Computed values

We ran DFT-r2SCAN on brannerite-type CdV2O6 (C2/m) and found that its net spin moment is 0.00 μB/atom.